single-layer GaSe-structured AlS atop a polar single layer of α-In2Se3-structured Ga2S3, 1×1 AlS (GaSe type) cell on 1×1 polar-layer cell, polar layer strained to fit, P pointing away from AlS, which is on the polar layer's sixfold side by r2SCAN+rVV10 (remark: not checked against measurements) => valence band offset (GaSe-type AlS's edge minus the polar layer's) 0.695 eV, valence band edge of GaSe-type AlS relative to the vacuum below the polar layer -4.782 eV, conduction band offset (GaSe-type AlS's edge minus the polar layer's) 0.912 eV, conduction band edge of GaSe-type AlS relative to the vacuum below the polar layer -2.424 eV